## a-InZnO (In:Zn = 1:3), O atom (of a hydroxyl; neighbours Zn at 2.00 Å (which has 4 O), Zn at 2.17 Å (4 O), In at 2.33 Å (4 O); H at 0.977 Å; 0.98 Å from the defect) at interstitial H (charge -1; as a hydroxyl; nearest metals Zn at 2.4 Å, Zn at 2.5 Å, Zn at 2.6 Å, Zn at 2.6 Å and Zn at 2.7 Å)
HSE06 ΔSCF on r2SCAN geometries results
remark: a learned potential made the glass; it may ionize in a larger cell; metals trap two of the electrons, and in HSE06 such forms are almost never as stable as charge +1; without the cell's charged background, about 0.2 eV higher per unit of positive charge
O 1s XPS binding energy shift vs. the mean over O atoms in the defect-free film: 0.82 eV

## Ga1 In1 O4 Zn1 (No. 10), Co atom occupying a Ga lattice site (Co_Ga), with its cations ordered, in its lowest form at each charge
DFT-r2SCAN results
remark: not checked against measurements
relaxation volume at charge -1, Fermi level at the top of the valence band: 1.3 Å³
defect relaxation volume in charge state -1 at E_F = E_CBM: -1.9 Å³

## amorphous SiO2 with 4.1 OH/nm², reaction O-[C2H6ClSi]* + MoO2Cl2 → O-MoOCl2(O[C2H6ClSi])* at a full inhibitor layer of dichlorodimethylsilane (bound by SiMe2Cl2 + H* → SiC2H6Cl* + HCl; 2.8 per nm²), less one molecule per cell,, 1.45 nm² cell, gas at 10 Pa
transition-state theory on rev-vdW-DF2//r2SCAN+rVV10 results
remark: not checked against measurements; an unconfirmed saddle; one patch of a glass that a learned potential made; the product can fall back, so it assumes a further step that takes 1 s; the slab has a lower form; with estimated vibrations
log10 of the net turnover frequency in s⁻¹ at 250 °C, neglecting competing reactions: -13.9
log10 of the net turnover frequency in s⁻¹ at 400 °C, neglecting competing reactions: -11.3
log10 of the net turnover frequency in s⁻¹ at 550 °C, neglecting competing reactions: -11.5

## the reaction MoBr4* + H* → MoBr3* + HBr* on Si-terminated tetragonal MoSi2(112)
optB88-vdW//rev-vdW-DF2 results
remark: this method puts whole depositions too far uphill
energy change of the surface reaction, each species adsorbed on its own: -0.08 eV

## Ge(111) with each top-layer Ge atom bearing one H, reaction Ge-H* + MoO2Cl2 → Ge-MoO2Cl* + HCl (ligand exchange on a hydrogen-ended surface), 1.25 nm² cell
HSE06-D3(BJ)//r2SCAN+rVV10 with a ωB97M-V cluster correction results
remark: not checked against measurements
E_a from the adsorbed state: 1.33 eV
saddle-point energy relative to the separated reactants: 0.87 eV
barrier for the back reaction of the adsorbed products: 0.74 eV
overall barrier height, largest energy difference between any state and a later, higher one, counting desorption: 1.33 eV

## gaseous GaCl, name: gallium monochloride
ωB97M-V without VV10//ωB97X-D3(BJ) results
permanent dipole moment (PDM): 2.56 D

## silicon dangling bond with three carbon back bonds near the interface between SiO2 and the polar surfaces of 4H-SiC, 0.8 Å into the 4H-SiC from interface 1, the Si face, (0001), of 4H-SiC against SiO2, Fermi level at the VBM of 4H-SiC, against H2 molecules
DFT-HSE06 results
remark: one site in one model; not checked against measurements
formation energy of the defect in charge state +1 relative to the same site passivated by hydrogen: -0.37 eV
formation energy of the defect in charge state 0 relative to the same site passivated by hydrogen: 1.35 eV
formation energy of the defect in charge state -1 relative to the same site passivated by hydrogen: 4.40 eV

## adsorbed CHOH on Si/Ti-terminated Ti5Si3(0001)
r2SCAN+rVV10//rev-vdW-DF2 results
remark: the same calculation in rev-vdW-DF2 missed its lab check; run without spin, with rev-vdW-DF2's change with spin added; the program warned about an electronic state
E_f [CH4(g)/H2O(g)/H2(g) reference]: 0.38 eV

## Cd1 Te1 (No. 216)
DFT-r2SCAN results
Bader charge of Cd (on the site beside 4 Te): 0.60 e
Bader charge of Te (on the site beside 4 Cd): -0.60 e

## Rh2 Si1 (No. 62), 0.2 at.% excess Rh
RPBE + dilute-defect thermodynamics results
remark: the same calculation in r2SCAN missed its lab check on diffusion in compounds; a lower path may exist
Arrhenius activation energy of D_a for the Rh antisite-vacancy pair at 300 °C, including defect formation and migration: 2.75 eV
effective activation energy for divacancy-mediated diffusion along the a axis at 300 °C (formation + migration): 3.32 eV

## splitting of CH3NCN* into CH3N* and CN* on the CoSi2(111) surface with silicon as the outermost layer
harmonic transition-state theory on optB88-vdW//rev-vdW-DF2 results
remark: the same calculation in rev-vdW-DF2 missed its lab check on barriers
log10 of the forward rate constant in s⁻¹ at 200 °C: 4.1
log10 of the forward rate constant in s⁻¹ at 300 °C: 5.5
log10 of the forward rate constant in s⁻¹ at 400 °C: 6.5
log10 of the backward rate constant in site⁻¹ s⁻¹ at 300 °C and unit coverages: 8.1

## B19 WIr
r2SCAN+SOC results
remark: not checked against measurements
specific Sharvin conductance, (111) plane: 0.939 ×10¹⁵ S/m²
mean ballistic G/A, averaged over all planes: 0.886 ×10¹⁵ S/m²

## reaction Rh(CH2CHCHCH2)Cp(g) + 5/11 (CH3)3CNH2(g) → Rh(s) + 57/22 CH2CHCHCH2(g) + 5/11 HCN(g)
CCSD(T) with measured sublimation enthalpies results
ΔH_r at 298 K: 1.61 eV

## gas-phase dissociative electron attachment e⁻ + ZrCl(OMe) → Zr(OMe)⁻ + Cl
B2GP-PLYP-D3(BJ)//ωB97X-D3(BJ) results
remark: not checked against measurements; a ground state's spin is unsure; spin-contaminated
minimum energy thermochemically required for the reaction at 0 K: 4.96 eV

## an O vacancy in amorphous In-Zn oxide (In:Zn = 1:2), mean over samples
HSE06 (relaxed in HSE06) + transition-state theory with r2SCAN prefactors results
remark: a learned potential made the glass; not checked against measurements
E_a from an Arrhenius fit of the defect diffusivity over 100–400 °C, charge state +2: 1.18 eV

## amorphous In-Ga-Zn oxide (In:Ga:Zn = 3:1:2), In atom (bonded to 5 O; 3.58 Å from the defect) at an O vacancy (charge +2; the missing O was bonded to 2 In and 2 Zn; nearest metals Zn at 1.9 Å, In at 2.2 Å, In at 2.3 Å, Zn at 2.5 Å and In at 3.6 Å)
DFT-r2SCAN results
remark: such values missed their lab check, which had only other elements; a learned potential made the glass
¹¹⁵In nuclear quadrupole coupling constant (C_Q): 261 MHz
asymmetry parameter η of the electric field gradient tensor: 0.38